First-principles data

PBEsol0 predicts that TiHfPb2O6 in P4/mmm, No. 123 (input space group Pmmm, No. 47) has a calculated energy gap of 3.50 eV.
PBE+D3(BJ) predicts that K6ZnTe4 in P63mc (remark: doubtful: it includes the strain energy of another functional's geometry) has a formation enthalpy of -0.97 eV/atom.
PBEsol gives Al10TaNb in P312, No. 149 a ρ_calc of 4.689 g/cm³, an average distance from each atom to its closest neighbor of 2.788 Å, an a of 4.975 Å, a length of lattice vector c of 8.981 Å and a mean bond length between the Ta site and its 12 nearest neighbours of 2.829 Å.
LDA predicts that SnVS4 in P2/m, No. 10 has a density of states within about 0.2 eV of the Fermi energy of 0.505 states/eV per atom, a DOS spin polarization near E_F of 30.36 % and a max. atomic spin moment m_s of 0.553 Bohr magnetons.